DFT results

Crystal; Case; Functional; Remark; Result
otherwise H-passivated Si(111) surface; reaction SiH2Cl2(g) → SiHCl2* + H* (dissociative adsorption) at two neighbouring top atoms (bare Si and bare Si), 1.15 nm² surface cell; transition-state theory on r2SCAN+rVV10; this method missed its lab check on barriers; "log10 of the reaction rate per free site in s⁻¹ from the gas at 1 Torr and 400 °C 2.9; log10 of the reaction rate per free site in s⁻¹ from the gas at 1 Torr and 600 °C 2.8; log10 of the reaction rate per free site in s⁻¹ from the gas at 1 Torr and 800 °C 2.7; log10 of the reaction rate per free site in s⁻¹ from the gas at 1 Torr and 1000 °C 2.7; log₁₀ of the first-order rate constant for reaction from the adsorbed state, in s⁻¹, at 400 °C 11.7; log₁₀ of the first-order rate constant for reaction from the adsorbed state, in s⁻¹, at 600 °C 11.8"
α-cristobalite SiO2(101) with 4.9 ≡Si-OH per nm² (one OH per surface Si bearing it); "etch step (*CH2)(*O)2SiF + H(g) → (*O)2SiHF + *CH2• (H• breaking the Si-C back bond, from the Si side; CH2 in place of one of the site's O neighbours), 1.63 nm² surface cell"; transition-state theory on ωB97M-V//r2SCAN+rVV10 with a CCSD(T) cluster correction; "this method missed its lab check on barriers; semilocal DFT tends to lower or remove radicals' barriers"; "log10 of the reaction rate per free site (s⁻¹) from the gas at 1 Torr and 25 °C -14.5; log10 of the reaction rate per free site (s⁻¹) from the gas at 1 Torr and 250 °C -6.3; log10 of the reaction rate per free site (s⁻¹) from the gas at 1 Torr and 600 °C -2.0"